According to rev-vdW-DF2, magnesium adatom on a free-standing trigonal-prismatic (2H) MoSe2 monolayer has a favoured charge state q for EF in the middle of the gap of 0.00 e.
According to r2SCAN+rVV10, S on Se's site beside a vacancy of Se across the layer in free-standing monolayer 2H-WSe2 has a favoured charge state q for EF in the middle of the gap of 0.00 e.